Computed values

1. wurtzite ZnO (P63mc), Ag on Zn's site, charge -1, no free-carrier scattering, 1e20 defects/cm³: r2SCAN + T-matrix and Boltzmann transport (remark: this method missed its lab check on dopants that give free carriers; the defect's scattering is probably a little low; rough, as an atom is too loosely held to be harmonic) phonon thermal conductivity normal to the c-axis at room temperature 25.4 W/m·K, lattice thermal conductivity along the c axis at room temperature 29.6 W/m·K
2. 4H-SiC, C-site Cr, 4H polytype, quasi-cubic C site, neutral charge state with 2 unpaired electrons, Cr relaxed off-site into an interstitial–vacancy-like pair, defect concentration 1 × 10²⁰ cm⁻³: r2SCAN + T-matrix and Boltzmann transport (remark: this method missed its lab check; leaves out scattering by the defect's spin or reorientation) phonon thermal conductivity normal to the c-axis at room temperature 167 W/m·K, lattice thermal conductivity along the c axis at room temperature 150 W/m·K
3. GaInZnO₄ (No. 160), Ga-site Mn, ordered structure, neutral defect, 4 unpaired electrons, directionally averaged: PBEsol (partly with r2SCAN force constants) + T-matrix and Boltzmann transport (remark: the same calculation in r2SCAN missed its lab check; leaves out scattering by the defect's spin or reorientation; the real, disordered material conducts heat much less well) lattice heat conductivity for 1 × 10¹⁷ defects per cubic centimetre at room temperature 22.7 W/m·K, κL at room temperature with 1 × 10¹⁸ defects/cm³ 22.7 W/m·K, phonon thermal conductivity at room temperature and a defect density of 1 × 10¹⁹ cm⁻³ 22.7 W/m·K, κ_latt(300 K) at a defect concentration of 1×10²⁰ cm⁻³ 22.0 W/m·K, κph (T = 300 K, n_def = 1 × 10²¹ cm⁻³) 18.7 W/m·K
4. wurtzite GaN (P63mc), Cr on Ga's site, neutral, 3 unpaired electrons, 1e20 defects/cm³, averaged over directions: HSE06 (partly with r2SCAN force constants) + T-matrix and Boltzmann transport (remark: the same calculation in r2SCAN missed its lab check; leaves out scattering by the defect's spin or reorientation; from a small supercell, whose images affect the defect strongly; the force constants are rough) lattice thermal conductivity at room temperature with defect scattering from the mass difference only 214 W/m·K, lattice thermal conductivity at room temperature with defect scattering from force-constant changes only 133 W/m·K
5. beta-Si₃N₄ (No. 176), interstitial P, defect charge +2, spin moment 1 μB, 1×10²⁰ defects per cm³, phonon-electron scattering not included: r2SCAN + T-matrix and Boltzmann transport (remark: this method missed its lab check on dopants that give free carriers; the defect's scattering is probably a little low; leaves out scattering by the defect's spin or reorientation; this method makes the pure crystal's conductivity far too high) phonon thermal conductivity normal to the c-axis at room temperature 77.5 W/m·K, lattice thermal conductivity along the c axis at room temperature 153 W/m·K
6. beta-Ga2O3 (C2/m), Mn on Ga's site, octahedral Ga site, charge +1, 3 unpaired electrons, no free-carrier scattering, 1e20 defects/cm³, averaged over directions: r2SCAN + T-matrix and Boltzmann transport (remark: this method missed its lab check on dopants that give free carriers; leaves out scattering by the defect's spin or reorientation) lattice thermal conductivity at room temperature with defect scattering from the mass difference only 18.6 W/m·K
7. bixbyite In₂O₃, In-site Mn, indium site with C2 site symmetry, charge +1, 3 unpaired electrons, no scattering by free carriers, 1e20 defects per cm³: PBEsol (partly with r2SCAN force constants) + T-matrix and Boltzmann transport (remark: the same calculation in r2SCAN missed its lab check on dopants that give free carriers; leaves out scattering by the defect's spin or reorientation) lattice thermal conductivity at room temperature with defect scattering from the mass difference only 12.5 W/m·K
8. c-Si, substitutional Br, defect charge +2, spin moment 1 μB, 1×10²⁰ defects per cm³, phonon-electron scattering not included: HSE06 (partly with r2SCAN force constants) + T-matrix and Boltzmann transport (remark: the same calculation in r2SCAN missed its lab check on dopants that give free carriers; leaves out scattering by the defect's spin or reorientation; from a small supercell, whose images affect the defect strongly; rough, as an atom is too loosely held to be harmonic) lattice thermal conductivity at room temperature with defect scattering from the mass difference only 103 W/m·K, lattice thermal conductivity at room temperature with defect scattering from force-constant changes only 68.9 W/m·K
9. zincblende GeSi, Si-site Co, ordered host, 1×10²⁰ defects per cm³ in charge state 0, spin 2S = 1: PBEsol (partly with r2SCAN force constants) + T-matrix and Boltzmann transport (remark: the same calculation in r2SCAN missed its lab check; leaves out scattering by the defect's spin or reorientation; rough, as its electronic state depends on the k-points; the real, disordered material conducts heat much less well) κL (300 K, boundary MFP 20 nm) 6.56 W/m·K, κL (300 K, boundary MFP 100 nm) 12.1 W/m·K, κL (300 K, boundary MFP 1000 nm) 18.5 W/m·K
10. rutile SnO₂, interstitial Li, charge state +1, free-carrier scattering neglected, defect concentration 1 × 10²⁰ cm⁻³: r2SCAN + T-matrix and Boltzmann transport (remark: this method missed its lab check on dopants that give free carriers; the defect's scattering is probably a little low) phonon thermal conductivity normal to the c-axis at room temperature 34.1 W/m·K, lattice thermal conductivity along the c axis at room temperature 51.9 W/m·K
11. diamond (C), substitutional Se, defect charge +1, spin moment 1 μB, 1×10²⁰ defects per cm³, phonon-electron scattering not included: PBEsol (partly with r2SCAN force constants) + T-matrix and Boltzmann transport (remark: the same calculation in r2SCAN missed its lab check on dopants that give free carriers; leaves out scattering by the defect's spin or reorientation; from a small supercell, whose images affect the defect strongly) lattice thermal conductivity at room temperature with defect scattering from the mass difference only 592 W/m·K, lattice thermal conductivity at room temperature with defect scattering from force-constant changes only 450 W/m·K